With r2SCAN, we obtain for Sn₂TiGeS₄Se₄ (C2) a volume of 29 Å³/atom. With PBE, we obtain for RuCoNiSi₆ (Imm2) (biaxial ε_∥ = -0.5%, (001) plane) a volume of 14 Å³/atom.